DFT results

the reaction cyclo[C(CHCH2)CHCHCHCH]* + O* → cyclo[C(CHCH)CHCHCHCH]* + OH* on Ir(111) by rev-vdW-DF2 (remark: not checked against measurements) => reaction energy (each species adsorbed separately) 0.32 eV
VSi₂ in P6₂22, off-center substitutional F at the V site by r2SCAN (remark: not checked against measurements) => formation energy relative to that of F's most stable site (extreme V-rich limit, where a native defect costs no energy) 2.43 eV, formation energy relative to that of F's most stable site (extreme Si-rich limit, where a native defect costs no energy) 0.00 eV, formation energy relative to that of F's most stable site (chemical potentials midway between their two extremes) 0.00 eV
layered hexagonal (held flat) GaN with Sc on 50% of the cation sites, clamped to the wurtzite phase's (0001) plane at +3% biaxial strain, one quasi-random Ga24Sc24N48 cell by r2SCAN+rVV10 => volume per cation site 23.93 Å³, c/a ratio 1.306, mean in-plane stress (positive if tensile) -3.8 GPa
CH3N(CH3)CH2C(CH3)O adsorbed on Cu(111) by detailed balance with unit sticking on rev-vdW-DF2 (remark: this method missed its lab check on binding energies) => log10 of the desorption rate constant in s⁻¹ (200 °C) 9.5, log10 of the desorption rate constant in s⁻¹ (300 °C) 10.9, log10 of the desorption rate constant in s⁻¹ (400 °C) 11.9
reaction Ta((CH3)3CN)(N(CH3)2)2N* → Ta((CH3)3CN)(N(CH3)2)2* + N* on N-terminated ε-TaN(10-11) by RPBE//rev-vdW-DF2 (remark: this method puts whole depositions too far uphill) => reaction energy (each species adsorbed separately) 0.07 eV
zinc-blende Al₀.₆₇Sc₀.₃₃N doped with 6.25% Zn on the cation sublattice and compensated by 2.08% vacancies on the N sublattice, stress-free, one quasi-random Al29Sc16Zn3N47 cell by HSE06 on r2SCAN+rVV10 geometries (remark: this method missed its lab check) => computed band gap (counting any defect levels) 1.50 eV
TiO₂ (anatase, (101) surface, no adsorbates), ordered monolayer of the amine C10H6F17N (R-NH2 → RNH2*, R = 1H,1H,2H,2H-perfluorodecyl), 2.07 molecules per nm², 2 per cell by BEEF-vdW on rev-vdW-DF2 geometries (remark: this kind of calculation missed its lab check; such changes were mostly too negative) => change in work function on coating (the step in the vacuum level, with no band bending) -1.20 eV
gadolinium-doped wurtzite Ga₀.₇₅Sc₀.₂₅N (12.5% of cation sites), stress-free, one quasi-random Ga30Sc12Gd6N48 cell by HSE06 (remark: not checked against measurements) => electromechanical coupling kt² 13.1 %
Y substituting for Hf paired with an O vacancy at the 180° domain wall on (010) in polar orthorhombic (Pca2₁) HfO₂, with the tetragonal pattern kept and the polar layers in register, charge +1, defect at (0, 0, 0) and (0.25, -0.25, 0.25) of the non-polar parent's cell, 3-fold O site, one defect per 53 Å² of wall by r2SCAN on r2SCAN+rVV10 geometries (remark: not checked against measurements; uncorrected for its images' field, which can attract the wall) => size of its energy difference between the two domains 0.054 eV
gas-phase reaction AlH2(OMe) → AlH3 + HCHO by r2SCAN-D4//PBE0-D3(BJ) (remark: not checked against measurements; the saddle lies below the separated products) => activation enthalpy at 298 K (one step) 176.7 kJ/mol
Si-N cleavage reaction in the SiN_x wet etch by aqueous H₃PO₄ (model cluster Si(NH₂)₂F-NHSiH₃), 2 further explicit waters, etchant at 1 mol/L, associative path by B3LYP-D4/C-PCM (remark: this method missed its lab check; probably overstates the barrier, as another protonated group would leave first; ωB97M-V's Si-N barriers are far below those from measured etch rates) => Gibbs energy rise at 25 °C (between the two points that set ωB97M-V's barrier) 24.2 kJ/mol
8-formula-unit perovskite CaTiO₃ cell containing 2 Y in place of Ca and 1 vacant Ca site, lowest arrangement found, stress-free, space group Pm, pseudocubic axes a ≤ b ≤ c by PBEsol (remark: the same calculation in PBEsol on the r2SCAN+rVV10 structure missed its lab check) => optical permittivity along a 6.17, optical permittivity along b 5.96, optical permittivity along c 6.05